{"formula": "SrErF5", "sg": "C2/c", "xc": "hybrid DFT (HSE06)", "remark": "4f levels left out", "calculated least direct gap [eV]": 9.62}
{"formula": "La24Al7RhO48", "sg": "Cm", "xc": "DFT-PBEsol", "remark": "the magnetic order is undecided", "net moment [μB/atom]": 0.03}
{"formula": "Mn3WSe6(11-23)", "sg": "R3", "xc": "RPBE", "adsorption energy of H by RPBE [eV]": -0.01}
{"formula": "Sm5Ir3(201)", "sg": "P4/ncc", "xc": "DFT (r2SCAN)", "work function [eV]": 2.82}
{"formula": "Sr2LaBiO6", "sg": "P21/c", "xc": "DFT (r2SCAN)", "shear modulus [GPa]": 53.5, "Young's modulus [GPa]": 139}
{"formula": "Mg2CdSe3", "sg": "Cc", "case": "Va_Mg^{×}, under magnesium-rich conditions", "xc": "DFT (r2SCAN)", "defect formation energy [eV]": 5.52}
{"formula": "Ni4B3", "sg": "Pnma", "case": "(101) surface", "xc": "DFT (r2SCAN)", "adsorption energy of whole NH3 in r2SCAN [eV]": -1.27}
{"formula": "M-LiTa3O8", "xc": "DFT (r2SCAN)", "depth of the self-trapped hole's level [eV]": 2.18, "hole self-trapping energy [eV]": 0.77}
{"formula": "La2AgN", "sg": "Cmcm", "xc": "DFT (r2SCAN)", "remark": "another defect is cheaper", "energy of the cheapest swap of two unlike atoms [eV]": 2.36}
{"formula": "TaNb4Sb4", "sg": "I4/m", "xc": "DFT (r2SCAN)", "elongation of the equilibrium shape": 1.97, "flatness of the equilibrium shape": 1, "share of the equilibrium shape on its main form of face [%]": 69, "mean surface energy of the equilibrium shape [J/m²]": 0.959, "formation energy of a 5 nm particle [eV per atom]": -0.171, "sphericity of the equilibrium shape": 0.84}
{"formula": "HfCoNi", "sg": "Imma", "xc": "DFT (r2SCAN)", "shear modulus [GPa]": 82, "Young's modulus [GPa]": 214}
{"formula": "SrCu2Ge2", "sg": "I4/mmm", "xc": "DFT (r2SCAN)", "volume [Å³/atom]": 18.4}
{"formula": "Sr6N3Cl2F", "sg": "P-3m1", "xc": "hybrid DFT (HSE06)", "volume [Å³/atom]": 21.6}
{"formula": "Ag2(NO3)I", "sg": "P2_12_12_1", "xc": "DFT (r2SCAN)", "energy of formation [eV/atom]": -0.31}
{"formula": "beta-NaFeO2-type MgSiN2", "xc": "the study of doping limits (r2SCAN+rVV10, against HSE06's band edges)", "p-type doping limit above the valence-band top [eV]": 0.64, "n-type doping limit below the conduction-band bottom [eV]": 0.84, "lower doping limit [eV]": 0.64}
{"formula": "HfNi2Si2(103)", "sg": "I4/mmm", "case": "spin polarisation off", "xc": "DFT (r2SCAN)", "work function [eV]": 4.50}
{"formula": "ordered Hg0.5Cd0.5Te0.5Se0.5", "sg": "R3m", "xc": "QSGW", "least direct gap by QSGW [eV]": 0.66}
{"formula": "Sc2RuAl3", "sg": "P6_3/mmc", "xc": "DFT (r2SCAN)", "remark": "the magnetic order is undecided", "net moment [μB/atom]": 0.08}
{"formula": "BeZnSi2As4", "sg": "I-4", "case": "Si-site vanadium", "xc": "the study of a defect in HSE06 (with r2SCAN's lattice and size correction)", "defect's acceptor level by HSE06, above the valence-band top [eV]": 0.23, "defect's deepest level by HSE06, from the nearer band edge [eV]": 0.23}
{"formula": "Zn2NiTa2O8", "sg": "C2/c", "xc": "r2SCAN+U", "bulk modulus [GPa]": 156}
{"formula": "K2AuSb", "sg": "Cmcm", "case": "(110) surface", "xc": "r2SCAN+rVV10", "surface energy [J/m2]": 0.39}
{"formula": "Dy2TeS2", "sg": "Immm", "xc": "DFT (r2SCAN)", "energy of formation [eV/atom]": -2.17}
{"formula": "In31NbTe16Se32", "sg": "Cm", "case": "(001) surface", "xc": "r2SCAN+rVV10", "surface energy [J/m2]": 0.46}
{"formula": "UV2O6", "sg": "P-31m", "xc": "r2SCANh", "net moment [μB/atom]": 0.44}
{"formula": "Zn15GeO16", "sg": "Cm", "xc": "B3LYP", "volume [Å³/atom]": 12.4}
{"formula": "Zr3Mn2Ni4", "sg": "P-1", "xc": "DFT (r2SCAN)", "energy of formation [eV/atom]": -0.34}
{"formula": "CaNiGe", "sg": "Pnma", "xc": "DFT (r2SCAN)", "calculated band gap [eV]": 0.00}
{"formula": "Mg8FeIn7F40", "sg": "C2", "xc": "DFT (r2SCAN)", "density [g/cm³]": 4.16, "energy above competing phases [meV/atom]": 28, "cohesive energy [eV/atom]": 4.46}
{"formula": "Ag3NbSe4", "sg": "P-43m", "xc": "DFT (r2SCAN)", "net moment [μB/atom]": 0.00}
{"formula": "RbCuPdSe5", "sg": "P2_1/m", "xc": "hybrid DFT (HSE06)", "calculated band gap [eV]": 1.77}
{"formula": "Ti3CoN", "sg": "Cmcm", "case": "(130) surface", "xc": "DFT (r2SCAN)", "work function [eV]": 4.01}
{"formula": "Sc3Fe7B2(10-11)", "sg": "R-3m", "xc": "DFT (r2SCAN)", "work function [eV]": 3.37}